Task: estimate the DFT (PBEsol) result for Ge4ScBi3Te10 [Pm] (remark: doubtful).
Answer: mean electron effective mass 0.15 m_e

Q: What does r2SCAN meta-GGA give for a freestanding sheet of GeBiSbTe4?
A: The mean electron effective mass is 0.12 m_e.

Task: estimate the r2SCAN+rVV10 result for MnCoC2O6 [R-3].
Answer: mean electron effective mass 2.18 m_e

Q: What does DFT (PBE) give for PbFBr [P4/nmm] (on the lattice of PbFCl)?
A: The mean electron effective mass is 0.40 m_e.